| compound | symmetry | system | method | mean atomic volume [Å3/atom] |
|---|---|---|---|---|
| HfMoTiN3 | P3m1 | - | DFT-PBEsol | 10.2 |
| InScZnO$_{4}$ | R3m | uniaxially strained by +1% along [11-20] | SevenNet-l3i5 (machine-learned potential) | 13.1 |
| ZrTa | P-3m1 | - | PET-OMat-S (machine-learned potential) | 20.7 |
| Al3P2As | P3m1 | - | MS2 | 21.3 |